First-principles data

formula	symmetry	functional	remark	energy of mixing from CsKCl2 and NaKCl2 in the Cmcm structure [meV/atom]
CsNaK₂Cl₄	Amm2	rSCAN	doubtful: it includes the strain energy of another functional's geometry	40.50